We ran r²SCAN on Y3Rh3Ga8(001) in Immm (YGa2 termination above 2 Ga) and found that its surface energy is 1.23 J/m2. When NdRh2B2C(101) in I4/mmm (half a plane of Nd termination above Rh) is calculated with r²SCAN, the surface energy is 2.03 J/m2.